Zr_Hf (site 2 of 2) in TiHf2NbO8 in Pmm2 (1 in every 4 substituted) was studied in r2SCAN, where its electronic density of states near the Fermi level (within about 0.4 eV) equals 0.134 states/eV per atom.

Neutral V_Cu (site 2 of 7) in Pd2Cu13 in P-1 (periodic cell with 30 atoms) was studied in HSE06, where its electronic density of states near the Fermi level (within about 0.4 eV) equals 0.232 states/eV per atom.

Ti4V3C3N4 in R3m was studied in AM05, where its electronic density of states near the Fermi level (within about 0.4 eV) equals 0.503 states/eV per atom.

Neutral V_Ge (site 3 of 3) in SrNiGe2 in P2/m (periodic cell with 32 atoms) was studied in HSE06, where its electronic density of states near the Fermi level (within about 0.4 eV) equals 0.382 states/eV per atom.

Within r2SCAN, Ag substituting for Ir (next to 11 Ir and 1 W) in WIr8 in I4/mmm (1 in 24) is found to have an electronic density of states near the Fermi level (within about 0.4 eV) of 0.754 states/eV per atom.

Within LDA, TiRuBi2O8 in Amm2 is found to have an electronic density of states near the Fermi level (within about 0.4 eV) of 0.386 states/eV per atom.

F_C in Ti2GaC MAX phase (1 in every 8 substituted) was studied in HSE06, where its electronic density of states near the Fermi level (within about 0.4 eV) equals 0.302 states/eV per atom.

Neutral W_Ta (site 1 of 2) in Ta2NbWS8 in Pmm2 (periodic cell with 24 atoms) was studied in r2SCAN+D3(BJ), where its electronic density of states near the Fermi level (within about 0.4 eV) equals 0.474 states/eV per atom.